First-principles data

r²SCAN+rVV10//rev-vdW-DF2 run on the reaction CH2OH* → CH2* + OH* on Si/Ti-terminated Ti5Si3(0001) (remark: not checked against measurements; run without spin, with rev-vdW-DF2's change with spin added; the program warned about an electronic state) finished: ΔE_rxn (species adsorbed separately) = -2.19 eV
RPBE//r²SCAN+rVV10 run on Ge(100)-(2×1), with one H on each dimer atom, etch step F2(g) → F (on a further Ge) + F (on the site's own Ge), with none of the surface's bonds parted (the first reaction of F2 near the Ge-Ge back bond of (*Ge)2GeF2; once the site has reacted with 1 HF), 1.28 nm² cell (remark: not checked against measurements) finished: ΔE_rxn from isolated reactants to product = -4.09 eV
rev-vdW-DF2 run on surface reaction Ta(CH3)2Cl* → Ta(CH3)Cl* + CH3* on the N termination of ε-phase TaN(10-11) (remark: this method puts whole depositions too far uphill) finished: ΔE_rxn (species adsorbed separately) = -0.34 eV
RPBE//rev-vdW-DF2 run on reaction Co(iPr-amd)2* + H* → Co(iPr-amd)* + HiPr-amd* on Si-terminated CoSi2(111), HiPr-amd: N,N'-diisopropylacetamidine, iPr-amd: N,N'-diisopropylacetamidinate (remark: this method puts whole depositions too far uphill) finished: ΔE_rxn (species adsorbed separately) = -3.28 eV
optB88-vdW//rev-vdW-DF2 run on reaction Mo(cyclo[CCHCHCHCH])* → Mo* + cyclo[CCHCHCHCH]* on Si-terminated tetragonal MoSi2(112) (remark: this method puts whole depositions too far uphill) finished: ΔE_rxn (species adsorbed separately) = 2.04 eV
rev-vdW-DF2 run on scission of CH3CH* into CH2CH* and H* on the (100) face of the δ phase of Ni2Si terminated by Ni (axes b < a < c) (remark: not checked against measurements) finished: ΔE_rxn (species adsorbed separately) = -0.03 eV
RPBE//rev-vdW-DF2 run on the reaction CH2C(O)CC(CH)O* → CH2C(O)CCO* + CH* on Ir(211) (remark: not checked against measurements) finished: ΔE_rxn (species adsorbed separately) = -0.26 eV
r²SCAN+rVV10//rev-vdW-DF2 run on Ir(PF3)(a) → Ir(a) + PF3(a) on the Si-terminated IrSi(011) slab (bulk axes b < a < c) (remark: this method puts whole depositions too far uphill) finished: ΔE_rxn (species adsorbed separately) = 1.00 eV
r²SCAN+rVV10//rev-vdW-DF2 run on formation of adsorbed CH3CHCH2 from Ir(CH2CHCH2)* and H*, leaving Ir*, on Al/Ir-terminated IrAl(110) (remark: this method puts whole depositions too far uphill) finished: ΔE_rxn (species adsorbed separately) = 0.93 eV
r²SCAN+rVV10//rev-vdW-DF2 run on surface reaction CHOH_ads → HCO_ads + H_ads on single-crystal Ru(10-11) (remark: not checked against measurements) finished: ΔE_rxn (species adsorbed separately) = -1.11 eV
optB88-vdW//rev-vdW-DF2 run on CHNC(ads) → CH(ads) + CN(ads) on Mo(111) (remark: not checked against measurements) finished: ΔE_rxn (species adsorbed separately) = -0.92 eV
r²SCAN+rVV10//rev-vdW-DF2 run on TaF2* + H* → TaF* + HF* on Al-terminated Al3Ta(110) (remark: this method puts whole depositions too far uphill) finished: ΔE_rxn (species adsorbed separately) = 1.63 eV
rev-vdW-DF2 run on Rh(PF3)3* decomposition to Rh(PF3)2* + PF3* on an Si-terminated MnP-type RhSi(011) slab with axes labelled so that b < a < c (remark: this method puts whole depositions too far uphill) finished: ΔE_rxn (species adsorbed separately) = -0.40 eV
rev-vdW-DF2 run on the reaction Rh(hfac)* → Rh* + hfac* on Rh(211), hfac: hexafluoroacetylacetonate (remark: this method puts whole depositions too far uphill) finished: ΔE_rxn (species adsorbed separately) = 0.01 eV
optB88-vdW//r²SCAN+rVV10 run on a-TiO2 (4.1 OH/nm²), reaction OH* + BuPO3H2 → O2P(OH)Bu* + H2O (BuPO3H2 = butylphosphonic acid), 1.46 nm² cell (remark: not checked against measurements; one patch of a glass that a learned potential made; other bonds change too; the path is probably at a poor site) finished: reaction energy from the separated reactants to the adsorbed products = -1.65 eV, ΔE, separated reactants → separated products = -1.37 eV, E_des of the gaseous product = 0.27 eV
r²SCAN+rVV10 run on W(110) (clean surface), reaction Hf(NMe2)4 → Hf(NMe2)3* + NMe2* (Hf(NMe2)4 = tetrakis(dimethylamido)hafnium) at a full inhibitor layer of chlorotrimethylsilane (bound by SiMe3Cl → SiC3H9* + Cl*; 2.0 per nm²), 1.48 nm² cell (remark: not checked against measurements; a product has no bond to the surface, and might desorb; the inhibitors move aside, over an unknown barrier) finished: reaction energy from the separated reactants to the adsorbed products = -1.06 eV